First-principles data

| crystal | space group | method | calculated Eg [eV] |
|---|---|---|---|
| calcite-type FeBO3 | R-3c | HSE06 | 3.72 |